DFT results

RPBE//rev-vdW-DF2 predicts that the reaction Ti(N(CH3)2)3(Cp)* → Ti(N(CH3)2)3* + (Cp)* on N/Ti-terminated TiN(100) (remark: this method puts whole depositions too far uphill) has a reaction energy for separately adsorbed reactants and products of -1.41 eV.